First-principles data

## Tl3AsS3 (space group R3m), -0.8% biaxial strain in the (0001) plane
SevenNet-0 (machine-learned potential) results
remark: doubtful: it relaxed to a cell whose proportions differ from the given one's by over 8%
energy relative to the unstrained cell: 0.064 meV/atom
mean in-plane stress, positive in tension: -0.039 GPa

## LuLaMgO4 (space group Aem2)
r2SCAN results
theoretical band gap: 4.4 eV

## Ga2CuPd4Mn (space group P4/mmm), P = 6 GPa
PBEsol results
net magnetic moment: 0.0 μB per atom

## NiBa4 (space group Fdd2), -1% isotropic strain within the (001) plane
r2SCAN results
density of states within about 0.2 eV of the Fermi level: 0.835 states/eV per atom
energy relative to the unstrained cell: 0.816 meV/atom
mean in-plane stress, positive in tension: -0.184 GPa

## Cu2Ag2Ni3 (space group C2/m)
HSE06 results
remark: doubtful: it relaxed to a cell whose proportions differ from the given one's by over 8%
net magnetic moment: 0.4 μB per atom

## SnFe4Hf3 (space group R-3m)
MACE-MPA-0 (machine-learned potential) results
elastic constant C44: 81.63 GPa
Poisson's ratio (Hill average): 0.255
longitudinal speed of sound in a polycrystal: 4.599 km/s
transverse speed of sound in a polycrystal: 2.636 km/s
elastic Debye temperature: 352.1 K

## VMoCr2N4 (space group P-6m2), P-6m2-ordered, unlike-pair fraction 18%
PBEsol+DMFT results
largest lasting moment of a d shell in the paramagnet: 0.624 μB
largest instantaneous moment of a d shell: 1.980 μB
mass enhancement of the quasiparticles: 1.660

## Al4In2As3Sb3 (space group P3m1)
vdW-DF2 results
remark: without LO-TO splitting
highest zone-center phonon frequency: 317 cm⁻¹

## AuRuSc2 (space group Fm-3m), using the Sc2RuPd cell parameters
vdW-DF-C09 results
bulk modulus: 176 GPa

## AlAuPdHf (space group F-43m)
MACE-MPA-0 (machine-learned potential) results
longitudinal speed of sound in a polycrystal: 3.749 km/s
transverse speed of sound in a polycrystal: 1.286 km/s
elastic Debye temperature: 168.4 K

## MoNbSiC3 (space group P3m1), P3m1-ordered, unlike-pair fraction 21%
HSE06 results
remark: doubtful: it includes the strain energy of another functional's geometry
formation energy: 0.2 eV per atom

## VNa2S2F (space group C2/m), strained +2.25% in shear between [010] and [100]
r2SCAN results
net magnetic moment: 0.0 μB per atom

## PtNi3La4O10 (space group P-1), -2% isotropic strain within the (001) plane
HSE06 results
volume: 13 Å³ per atom

## Hg3SeTe2 (space group I-4m2)
Stillinger-Weber (force field) results
volume: 32 Å³ per atom

## V2Nb3Te4 (space group Cm), using the Ta2Nb3Te4 cell parameters
PBEsol results
density of states within about 0.2 eV of the Fermi level: 0.810 states/eV per atom

## BiSb2Te4 (space group R-3m)
rev-vdW-DF2 results
volume: 33 Å³ per atom